Simulation summary

| Crystal | Space group | Case | Theory | Surface energy [J/m²] |
|---|---|---|---|---|
| InCl (indium(I) chloride) | Cmcm, orthorhombic | (001) face, 15.8 Å thin film | PBE | 0.10 |
| Al2NiCo (110) surface | P4/mmm, tetragonal | 4.0 Å thin film | PBEsol | 2.17 |
| Pt2GeSi | Pmc21 | (010) surface, 6.1 Å film | PET-OMat-S (machine-learned potential) | 1.45 |
| W6Ta (001) surface | C2/m, monoclinic | 7.0 Å thin film | EAM (force field) | 3.02 |